DFT results

| crystal | space group | theory | total (electronic + ionic) dielectric constant |
|---|---|---|---|
| CsNiCl3-type CsCdBr3 | - | r²SCAN and r²SCAN+rVV10 | 8 |
| Sr2SnVO6 | P21/c | r²SCAN+U and HSE06 | 27 |
| In5As3S3 | Pmm2 | r²SCAN and r²SCAN+rVV10 | 13 |
| Sc3CrS6 | R-3 | r²SCAN and HSE06 | 17 |